Simulation summary

According to r2SCAN+rVV10, orthorhombic CsMn₄PSe₃ (space group Amm2) has a density of 4.02 g/cm³, an energy above competing phases of 72 meV/atom and a cohesive energy of 3.83 eV/atom.

According to r2SCAN+rVV10, Ag2TiBr2F4 (space group I4/mmm) (no spin) has a volume of 19.1 Å³ per atom.

According to r²SCAN, tetragonal intermetallic TaCo₂Al₅ (space group I4/mmm) has a shear modulus of 117.3 GPa and a Young's modulus of 283 GPa.

According to r2SCAN+rVV10, tetragonal NaV₂O₂F₅ (space group I4/mmm) has a formation energy of -2.99 eV per atom.

According to r²SCAN, Sc2CoBe2 (space group Immm) has a density of 3.92 g/cm³, an energy above competing phases of 34 meV/atom, a cohesive energy of 4.26 eV/atom and a states at Fermi level of 0.57 per eV per atom.

At the r2SCAN+rVV10 level, trigonal Mn₂Sb₂Te₅ (space group P-3m1) shows a density of 5.74 g/cm³, an energy above competing phases of 16 meV/atom and a cohesive energy of 3.09 eV/atom.

According to HSE06, sulvanite-type copper tantalum telluride has a calculated least direct gap of 2.29 eV.

At the r²SCAN level, cubic magnesium manganese nitride Mg₃MnN (space group Pm-3m) shows a density of 2.96 g/cm³, an energy above competing phases of 284 meV/atom, a cohesive energy of 2.81 eV/atom and a states at Fermi level of 0.21 per eV per atom.